| formula | space group | theory | formation energy [eV per atom] | observed |
|---|---|---|---|---|
| LaPdI | P-3m1 | HSE06 | -1.3 | - |
| Pb27Sn8ReTe36 | Amm2 | r²SCAN+rVV10 | -0.4 | - |
| Bi₂GeTe₄ | No. 166 | r²SCAN+rVV10 | -0.2 | formation enthalpy = -149.8 kJ/mol (298 K, EMF) |
| Fe3CuN | Pm-3m | r2SCAN | 0.0 | - |
| Ga3O3(AsO4) | R3m | r²SCAN+rVV10 | -1.9 | - |
| Sn₃TeS₂ | No. 164 | vdW-DF3-opt2 | -0.4 | - |
| Nb₃Se₂ | No. 164 | rev-vdW-DF2 | -0.4 | - |
| Lu2ZrO5 | Cmcm | r2SCAN | -3.8 | - |